DFT results

Task: estimate the LAK ΔSCF on r2SCAN geometries result for an O atom (neighbours In at 2.07 Å (which has 5 O), In at 2.19 Å (5 O), In at 2.24 Å (5 O), In at 2.46 Å (6 O); 2.88 Å from the defect) at an O vacancy holding one H (charge +1; as H on metal; the missing O was bonded to 4 In; nearest metals In at 2.2 Å, In at 2.3 Å, In at 2.3 Å, In at 2.6 Å and In at 3.9 Å) in amorphous In2O3 (remark: not checked against measurements; a learned potential made the glass; without the cell's charged background, about 0.2 eV higher per unit of positive charge).
Answer: O 1s core-level shift (CLS) from the mean O binding energy in the pristine film 0.33 eV

Task: estimate the r2SCAN ΔSCF on r2SCAN+rVV10 geometries result for a surface Al atom (bonded to 6 O; 0.7 Å below the adsorbate-free surface's top heavy atom) beside reacted SF4 (split into F3S (on O) and F (on Al)) on bare α-Al2O3(0001) (coverage 0.73 per nm²) (remark: its lab check passed, but had no case like this; its calibration, in a metal, may not carry over; other products may be lower).
Answer: Al 2p3/2 binding energy (referenced to the vacuum level of the adsorbate-free surface, calibrated to one measured line) 78.52 eV